{"compound": "As₄Cs₂Ni₂O₁₁", "space_group": "P1", "method": "r²SCAN+U", "atomic volume [A^3/atom]": 17.8}